Calculated properties

We ran DFT-HSE06 on near-interface N_O plus H in an a-Al$_2$O$_3$/a-InGaZnO$_4$ stack (z = 2.7 Å into amorphous Al$_2$O$_3$, with z = 0 at interface 1) (remark: one site in one model; the passivant doesn't stay bonded at the defect; its depth differs with its charge) and found that its net spin magnetic moment in charge state +5 is 1 μ_B and its max. Hirshfeld spin per atom (N, q = +5) is 0.49 μ_B.

When an isolated titanium adatom on the (110) surface of molybdenum subjected to 1.5% tensile biaxial strain is calculated with RPBE (remark: the same calculation in r2SCAN+rVV10 missed its lab check on metal adatoms), the adsorption energy relative to the free atom (negative = bound) is -4.666 eV.

When one B atom captured by the Ti monovacancy in hexagonal AlTi$_2$N [P6$_3$/mmc, #194] is calculated with RPBE on rescaled r2SCAN geometries (remark: not checked against measurements), the base-10 logarithm of the number of vacancies per host atom needed to bind half of the boron atoms at 100 °C is -4.5, the base-10 logarithm of the number of vacancies per host atom needed to bind half of the boron atoms at 400 °C is -3.2 and the base-10 logarithm of the number of vacancies per host atom needed to bind half of the boron atoms at 800 °C is -2.6.

When Mg on Si's site next to P on C's site in 4H-SiC [P63mc] (4H polytype, charge 0, Cs but nearly C3v symmetry, local vibrational mode: the 2nd highest of 4, in a phonon gap) is calculated with DFT-r2SCAN (remark: its lab check passed, but had no case like this), the ω$_{harm}$ is 719 cm^-1 and the harmonic mode frequency ω (defect Mg as ²⁶Mg instead of ²⁴Mg) is 716 cm^-1.

When an O atom (neighbours Zn at 1.97 Å (which has 4 O), Zn at 2.02 Å (5 O), In at 2.13 Å (6 O), In at 2.17 Å (6 O)) in a-InZnO (In:Zn = 2:1) (no defects, quench #5) is calculated with DFT-r2SCAN (remark: not checked against measurements; a learned potential made the glass), the initial-state oxygen 1s core-electron binding energy minus its mean value in the film without defects is 0.10 eV.

When the band of the umbrella of CH3 bonded to N (mixed with the antisymmetric deformation of CH3 bonded to N; 7 modes per cell) at the reacting site after the step Mg-O-H* + Hf(NMe2)4 → Mg-O-Hf(NMe2)3* + HNMe2 (earlier: MgCp2 binds at O-H and loses Cp as CpH, then H2O replaces the grafted group's Cp with OH, releasing CpH) on α-cristobalite SiO2(101) with 4.9 single silanols per nm² (1.6 nm² cell) is calculated with r2SCAN+rVV10 (remark: such values missed their lab check in r2SCAN+rVV10; the product may have lower forms), the intensity-weighted average harmonic wavenumber is 1452 cm^-1 and the harmonic band position after H → D exchange is 1093 cm^-1.

When the transformation of CH$_3$C(O)OOH plus SiH$_2$F(SiH$_3$) into CH$_3$COOH plus SiHF(OH)(SiH$_3$) under aqueous conditions (in pure water, 1 M undissociated molecules, continuum solvation only) is calculated with ωB97M-V/SMD//B3LYP-D4 (remark: checked against only a few measurements), the ΔG of reaction (25 °C) is -441.8 kJ/mol and the reaction electronic energy is -451.2 kJ/mol.

When near-interfacial V_O defect with one H atom added, a-HfO$_2$ on a-Al$_2$O$_3$ (z = 1.9 Å into amorphous Al$_2$O$_3$, with z = 0 at interface 1) is calculated with DFT-r2SCAN (remark: one site in one model; a metastable level in HSE06; the passivant doesn't stay bonded at the defect; the same calculation in HSE06 missed its lab check), the defect level (+3/+2) above E$_V$ of a-HfO$_2$ is 3.80 eV and the defect level (+2/+1) above E$_V$ of a-HfO$_2$ is 0.43 eV.

We ran HSE06 on r2SCAN geometries on an In atom (bonded to 5 O; 3.43 Å from the defect) at two interstitial H from a split H2 (charge 0; as one H on metal and a hydroxyl; the metals nearest to either H are In at 1.9 Å, In at 2.4 Å, Ga at 2.4 Å, In at 2.5 Å and In at 2.9 Å) in a-InGaO (In:Ga = 3:1) (remark: such values missed their lab check, which had only other elements; a learned potential made the glass; the sign means little, as η is near 1) and found that its quadrupole coupling constant C_Q of ¹¹⁵In is 135 MHz.

We ran r2SCAN on HSE06 geometries on Al on Hf's site next to a vacancy of O in HfO2 [Pca21] (charge +2, spin 1/2, on the O site with 4 Hf at a mean 2.18 Å, about C1 symmetry, nucleus: O with 3 Hf at 2.05 to 2.25 Å, 2.62 Å from the atom with the most spin) (remark: the electron may be partly the host's own; in a test radical the isotropic part was over 25% off the all-electron value) and found that its ¹⁷O isotropic hyperfine coupling constant is -18.5 MHz and its A$_{dip}$(¹⁷O) (A∥ = A$_{iso}$ + 2A_dip) is -12.5 MHz.

We ran transition-state theory with Eckart tunneling on PW6B95-D3(BJ)//ωB97X-D3(BJ) on the gas-phase protolysis TaBr5 + HN(CH3)2 → Ta(N(CH3)2)Br4 + HBr (remark: the same calculation in ωB97M-V missed its lab check on rates; part of the path wasn't followed, so the barrier may be higher) and found that its log10 k at 100 °C (high-pressure limit, k in cm³ molecule⁻¹ s⁻¹) is -20.8, its log10 k at 200 °C (high-pressure limit, k in cm³ molecule⁻¹ s⁻¹) is -19.7, its log10 k at 300 °C (high-pressure limit, k in cm³ molecule⁻¹ s⁻¹) is -18.9 and its log10 k at 400 °C (high-pressure limit, k in cm³ molecule⁻¹ s⁻¹) is -18.3.

We ran harmonic transition-state theory on rev-vdW-DF2 on the reaction RuCl4* → RuCl3* + Cl* on Ru/Si-terminated CsCl-type RuSi(110) precovered with 7.2 CH3 per nm² (0.97 nm² cell) (remark: this method missed its lab check on clean surfaces' barriers; the surface itself rearranges; the layer rearranges into a higher form than its reference, and a lower one may exist; the saddle has no imaginary mode on a rigid slab; may be too fast, as any rise to the separated fragments isn't counted) and found that its 200 °C forward rate constant, log10(k/s⁻¹) is 4.2, its 300 °C forward rate constant, log10(k/s⁻¹) is 5.6 and its 400 °C forward rate constant, log10(k/s⁻¹) is 6.6.

When a Zr atom (in C9H24N3Zr; bonded to 3 N, and to 2 N of the surface) of the adsorbed product of the step N-H* + Zr(NEtMe)4 → N-Zr(NEtMe)3* + HNEtMe on β-Si$_3$N$_4$(0001) surface with 6.0 NH$_2$ and 6.0 NH groups per nm² (adsorbate coverage of 0.67 per nm²) is calculated with r2SCAN on r2SCAN+rVV10 geometries (remark: the product may have lower forms), the Q$_{Bader}$ of Zr (ground state) is 2.40 e, the atoms-in-molecules (AIM) charge on Zr with the core vacancy present and its charge counted is 2.31 e and the adsorbate's uptake of Bader electrons in response to core ionisation (overstates the charge transfer) is 0.34.

When layered hexagonal (held flat) Al0.75Sc0.25N with C on 4.17% of the anion sites and O on 4.17% of the anion sites (unstressed, disorder represented by a single Al$_{36}$Sc$_{12}$C$_2$N$_{44}$O$_2$ quasirandom cell) is calculated with DFT-PBEsol (remark: not checked against measurements), the ΔE vs. wurtzite (B4) is 78.3 meV per formula unit.

We ran r2SCAN+rVV10 on the band of the Ge-O stretch of OH bonded to Ge (2 modes per cell) at the reacting site after the step O-H* + HfCl4 → O-HfCl3* + HCl on Ge(100)-(2×1) with 0.5 ML OH and 0.5 ML H (one of each on every dimer, OH all on one side of the row) (1.3 nm² surface cell) (remark: not checked against measurements; the product may have lower forms) and found that its IR intensity per cell with the field normal to the surface is 28 km/mol.

We ran r2SCAN+rVV10 on layered h-Al$_{0.75}$Sc$_{0.25}$N (constrained flat) doped with 2.08 cat.% Ca and with O on 2.08% of the anion sites (unstressed, disorder represented by a single Al$_{35}$Sc$_{12}$CaN$_{47}$O quasirandom cell) and found that its mean Al charge state from Bader partitioning, positive for electron loss is 2.51 e, its mean Sc charge state from Bader partitioning, positive for electron loss is 1.88 e, its mean Ca charge state from Bader partitioning, positive for electron loss is 1.40 e, its mean N charge state from Bader partitioning, positive for electron loss is -2.35 e and its mean O charge state from Bader partitioning, positive for electron loss is -1.60 e.